First-principles data

We ran DFT-r2SCAN on Pb15Zr16O45(TeO3) (space group P1) and found that its calculated Eg (with SOC) is 1.52 eV. We ran DFT-HSE06 on In3GaAl4As8 (space group P-4) and found that its calculated Eg (with SOC) is 1.56 eV. When monoclinic Ag11AuV12F72 (space group P2/m, monoclinic) is calculated with DFT-HSE06, the calculated Eg (with SOC) is 1.44 eV. We ran DFT-HSE06 on GeSi11C12 (space group P31m) and found that its calculated Eg (with SOC) is 3.15 eV. When orthorhombic Mg11Hg4GeTe16 (space group C222, orthorhombic) is calculated with HSEsol, the calculated Eg (with SOC) is 0.68 eV, the crystallographic density Dx is 4.93 g/cc and the formation energy with respect to competing phases is 37 meV per atom. We ran DFT-HSE06 on trigonal Mg34HgZnSe36 (space group P-3m1, trigonal) and found that its calculated Eg (with SOC) is 2.28 eV. When monoclinic Mg5Cd24SnSe30 (space group C2, monoclinic) is calculated with HSEsol, the calculated Eg (with SOC) is 0.90 eV, the crystallographic density Dx is 5.28 g/cc and the formation energy with respect to competing phases is 24 meV per atom. When Mg15CdO16 (space group R-3m) is calculated with DFT-HSE06, the calculated Eg (with SOC) is 4.20 eV, the crystallographic density Dx is 4.00 g/cc and the formation energy with respect to competing phases is 15 meV per atom. We ran DFT-HSE06 on triclinic Ga14O20S (space group P-1, triclinic) and found that its calculated Eg (with SOC) is 3.46 eV, its crystallographic density Dx is 5.80 g/cc and its formation energy with respect to competing phases is 31 meV per atom. When triclinic K3AgMg4(AsO4)2(PO4)2·4H2O (space group P1, triclinic) is calculated with DFT-HSE06, the calculated Eg (with SOC) is 4.75 eV. We ran r2SCAN+U on triclinic Cs3GaNb4W4O24 (space group P1, triclinic) and found that its calculated Eg (with SOC) is 2.56 eV. When monoclinic Hf10Ge9TeO40 (space group C2, monoclinic) is calculated with DFT-HSE06, the calculated Eg (with SOC) is 3.80 eV.